compound  case  theory  remark  C 1s core-level shift with respect to C bound to 3 H and Al in gaseous TMA [eV]  initial-state contribution to the C 1s core-level shift relative to C bonded to 3 H and Al in gas-phase AlMe3 [eV]  final-state (screening) part of the C 1s shift (relative to C bonded to 3 H and Al in gaseous AlMe3) [eV]
SiO₂ (amorphous, dried, strained and exposed Si, free OH: 1.4/nm²)  C atom (in C2H6Al; bonded to 3 H and Al; one of 2 alike) of reacted AlMe3 (split into C2H6Al (on O) and CH3 (on Si)), 0.69 nm⁻² coverage  r2SCAN ΔSCF on r2SCAN+rVV10 geometries  not checked against measurements; one small patch, and a learned potential made the glass; the surface is metastable, as it has a lower form; other products may be lower  -0.52  0.23  -0.75